{"compound": "TlCdAsBr6", "space_group": "P312", "system": "(11-20) surface, 6.9 Å film", "method": "DFT-PBEsol", "valence band maximum below the vacuum level [eV]": 6.7}
{"compound": "perovskite IrCaO3", "system": "(001) facet, 10.5-Å-thick slab", "method": "DFT (LDA)", "vacuum work function [eV]": 4.5}
{"compound": "NiCs2Br5", "space_group": "#107", "method": "DFT-PBEsol", "formation energy from the elements [eV/atom]": -1.2}
{"compound": "Al4CuAg5", "space_group": "#6", "system": "zinc atom occupying a silver lattice site (Zn_Ag) (site 4 of 5), 1 out of 20", "method": "DFT-HSE06", "mean density of states in a window of roughly ±0.4 eV centred on EF [states/eV per atom]": 0.223}
{"compound": "InGa5Sb3BiAs2", "space_group": "Pm", "method": "PET-MAD-S 1.6 (machine-learned potential)", "polycrystalline shear wave velocity [km/s]": 2.247, "Debye temperature from elastic constants [K]": 244.0}
{"compound": "rutile SnO2", "space_group": "#136", "system": "phosphorus atom occupying an oxygen lattice site (P_O), with 3.12% phosphorus", "method": "optB88-vdW", "net magnetic moment of the simulation cell (spin only) [Bohr magnetons]": 1, "largest local magnetic moment (spin contribution) [Bohr magnetons]": 0.387}
{"compound": "Pb3S2Te", "space_group": "#2", "system": "bromine atom occupying a tellurium lattice site (Br_Te), 1 out of 4", "method": "DFT-HSE06", "calculated largest Eg near the Fermi energy [eV]": 0.820, "calculated HOMO-LUMO gap [eV]": 0.000}
{"compound": "Al3Cu2", "space_group": "#164", "method": "PET-OMat-S (machine-learned potential)", "atomic volume [Å³/atom]": 15}
{"compound": "Rh5Y2P2", "space_group": "#123", "method": "DFT-HSE06", "mean density of states in a window of roughly ±0.4 eV centred on EF [states/eV per atom]": 0.343}
{"compound": "Ni2B", "space_group": "#62", "method": "DFT-r2SCAN", "mean density of states in a window of roughly ±0.4 eV centred on EF [states/eV per atom]": 0.576}
{"compound": "HfO2", "space_group": "#137", "system": "(101) facet, 5.8-Å-thick slab", "method": "DFT-HSE06", "valence band maximum below the vacuum level [eV]": 7.6}
{"compound": "MnNaK2Cl6", "space_group": "#87", "system": "neutral chlorine-site vacancy (V_Cl) (2-fold site), 30-site supercell", "method": "DFT-PBEsol", "net magnetic moment of the simulation cell (spin only) [Bohr magnetons]": 13, "largest local magnetic moment (spin contribution) [Bohr magnetons]": 3.984}